DFT results

## sigma-Ni₂P₂O₇ (P2₁/c, no. 14), (010)-oriented surface, thickness t = 14.7 Å
PBEsol results
remark: not the ground state
surface formation energy: 0.63 J/m2

## CsGaCl₃ (P-1, no. 2), (010)-oriented surface, thickness t = 13.3 Å
SevenNet-l3i5 (machine-learned potential) results
surface formation energy: 0.07 J/m2

## MgSc₄PtCu₂ (R-3m, no. 166), (10-10)-oriented surface, thickness t = 4.0 Å
r²SCAN+D3(BJ)-ATM results
remark: doubtful: it includes the strain energy of another functional's geometry
surface formation energy: 1.58 J/m2

## Ni₃Ge (I4/mmm, no. 139), (100)-oriented surface, thickness t = 5.4 Å
rev-vdW-DF2 results
remark: doubtful: it includes the strain energy of another functional's geometry
surface formation energy: 2.06 J/m2

## V₃Mo (Cmcm, no. 63), (110)-oriented surface, thickness t = 9.8 Å
r2SCAN results
surface formation energy: 3.00 J/m2

## Hf4ZrC2N3 (C2/m), (100) surface, 18.6 Å film
HSE06 results
remark: doubtful: it includes the strain energy of another functional's geometry
surface formation energy: 2.92 J/m2

## Cd2SnSiP4 (I-4), (100) surface, 14.4 Å film
PBEsol results
surface formation energy: 0.83 J/m2

## UPt (Cmcm), (001) surface, 4.0 Å film
r2SCAN results
remark: doubtful: it includes the strain energy of another functional's geometry
surface formation energy: 1.32 J/m2

## FeAl (Imma, no. 74), (001)-oriented surface, thickness t = 12.2 Å
HSE06 results
remark: doubtful: it includes the strain energy of another functional's geometry
surface formation energy: 1.26 J/m2

## FeCo₄Pt (P6/mmm, no. 191), (10-10)-oriented surface, thickness t = 3.5 Å
PBEsol+SOC results
surface formation energy: 2.53 J/m2

## YGa3 (Pm-3m), (111) surface, 14.6 Å film
WC results
remark: doubtful: it includes the strain energy of another functional's geometry
surface formation energy: 1.02 J/m2

## ZrAuCu (I4mm, no. 107), (100)-oriented surface, thickness t = 5.1 Å
r2SCAN results
surface formation energy: 1.89 J/m2

## IrCo₂NiGa₄ (R-3m, no. 166), (10-10)-oriented surface, thickness t = 5.9 Å
r²SCAN+rVV10 results
remark: doubtful: it includes the strain energy of another functional's geometry
surface formation energy: 2.04 J/m2

## MnFe₆Ge₆ (P6/mmm, no. 191), (10-11)-oriented surface, thickness t = 11.3 Å
PBEsol results
surface formation energy: 1.67 J/m2

## Hf₈Si (I4/mmm, no. 139), (100)-oriented surface, thickness t = 18.6 Å
r2SCAN results
surface formation energy: 2.03 J/m2

## PbO2 (C2/m), (001) surface, 8.4 Å film
HSE06 results
remark: doubtful: it includes the strain energy of another functional's geometry
surface formation energy: 0.79 J/m2

## Mo3CoNi2Si3 (Imm2), (100) surface, 3.7 Å film
r2SCAN results
surface formation energy: 1.84 J/m2

## Ti₂Ru₃Ni₂Al₃ (P4mm, no. 99), (110)-oriented surface, thickness t = 6.4 Å
HSE06 results
remark: doubtful: it includes the strain energy of another functional's geometry
surface formation energy: 2.40 J/m2

## Sc₄Au₃In (R-3m, no. 166), (11-20)-oriented surface, thickness t = 4.8 Å
r2SCAN results
surface formation energy: 1.15 J/m2

## Hf₂TaSi₂ (P4/mbm, no. 127), (100)-oriented surface, thickness t = 6.8 Å
r2SCAN results
surface formation energy: 2.79 J/m2

## BaRh₂Sb (R-3m, no. 166), (11-20)-oriented surface, thickness t = 4.5 Å
HSE06 results
remark: doubtful: it includes the strain energy of another functional's geometry
surface formation energy: 1.06 J/m2

## V₂Ti₂O₇ (P-1, no. 2), (010)-oriented surface, thickness t = 15.0 Å
r2SCAN results
surface formation energy: 1.12 J/m2

## Mn5Ge (Cmmm), (100) surface, 7.4 Å film
MACE-MPA-0 (machine-learned potential) results
surface formation energy: 2.29 J/m2

## CdSnZn₂Te₄ (C2/m, no. 12), (100)-oriented surface, thickness t = 6.8 Å
optPBE-vdW results
remark: doubtful: it includes the strain energy of another functional's geometry
surface formation energy: 0.38 J/m2